Computed values

According to HSE06, interstitial oxygen in amorphous InGaZnO4 quenched at 3 K/ps (site forming a peroxide in charge state 0, one O bonded to Zn (2.05 Å) and two In (2.24 and 2.26 Å), the other to two In (2.13 and 2.17 Å)) (remark: a learned potential made the glass; not checked against measurements, and a related check on crystals missed; a single hole may be bound too weakly; one site in one model; includes a lasting rearrangement of the glass) has an acceptor level (0/−) below E_c of 0.41 eV, a double acceptor level (−/2−) below E_c of 1.47 eV, an acceptor level (0/−) above E_v of 2.24 eV and a double acceptor level (−/2−) above E_v of 1.19 eV.